Simulation summary

With GGA-PBEsol, we obtain for gallium phosphide (P4₂/mnm) a modulus of rigidity (Hill average) of 37.57 GPa, a VRH Young's modulus of 97.05 GPa, a stiffness matrix element C11 of 114.0 GPa, a stiffness matrix element C12 of 61.88 GPa and a stiffness matrix element C13 of 46.44 GPa. Experiment gives GaP (F-43m) a shear modulus of 56.5 GPa and a Young's modulus of 140 GPa.

Calculations on Hf2ZrSnSe4S4 (C2/m) with r2SCAN+rVV10 yield a heat of formation of -1.36 eV atom⁻¹.

With rev-vdW-DF2, we obtain for hexagonal mercuric oxide a heat of formation of -0.40 eV atom⁻¹. Measurements on it find a formation enthalpy of -90.33 kJ/mol (red, hexagonal, 298 K).

Calculations on HgGeTe (P3m1) with r2SCAN+rVV10 yield a cell volume per atom of 27.4 A^3/atom.

Calculations on Sr₂CaAu₃Si₆ (C2/m) with HSE yield a computed band gap of 0.00 eV.

With GGA-PBEsol, we obtain for TbRu₂B₂ (I4/mmm) (uniaxial strain ∥ [110]: -1%) a cell volume per atom of 13.8 A^3/atom.

With PET-OMAD-S (machine-learned potential), we obtain for ZnInGaS₄ (I-4) (keeping the ZnInGaSe₄ lattice) a frequency of the lowest Γ-point optical mode (negative values denote imaginary frequencies) of 88.75 cm⁻¹.

Calculations on La3TeS2 (P-3m1) with r²SCAN yield a ρ(300 K) of 44.8 μΩ-cm.

With PBEsol+DMFT, we obtain for VTe2 (R3m) (on the lattice of TaTe2) a computed band gap of 0.00 eV.

Calculations on Ta₃TiCN₃ (Pm) with PBEsol+DMFT yield a largest local d moment surviving at long times in the paramagnet of 0.141 μB, a maximum equal-time d-shell moment of 1.445 μB and a quasiparticle mass enhancement of 1.062.

With r²SCAN, we obtain for SrZn₂SnSi (I4mm) a cell volume per atom of 21.8 A^3/atom.

Calculations on Ti2V2Ir (I4/mmm) with LAK yield a heat of formation of -0.50 eV atom⁻¹.